r2SCAN shifted to the HSE06 gap gives Co₃MnSe₄ (P4̄3m, no. 215) a long-wavelength index of refraction of 2.91, a high-frequency dielectric constant ε∞ of 8.46, a real refractive index (589 nm) of 4.13, a direct absorption onset at α = 1 μm⁻¹ of 1.96 eV, a calculated optical absorption onset relative to Eg of 0.29 eV and a direct absorption onset at α = 10 μm⁻¹ of 2.02 eV.
r2SCAN shifted to the HSE06 gap gives Na₂H₂Te (C2/c, no. 15) a long-wavelength index of refraction of 2.03, a high-frequency dielectric constant ε∞ of 4.12, a real refractive index (589 nm) of 2.15, a zero-frequency electronic birefringence Δn(0) of 0.061, a birefringence at a wavelength of 589 nm of 0.077 and an Abbe number of 12.